1. Co₂RuNi₂Al₅ in P4mm, uniaxially strained by -1.5% along [001]: SevenNet-l3i5 (machine-learned potential) V/N 12 Å³ per atom
2. ZrPt₄Se₈Te₂ in P3m1, lattice fixed to that of VPt₄Se₈Te₂: DFT (LDA) electronic density of states near the Fermi level (within about 0.4 eV) 0.329 states/eV per atom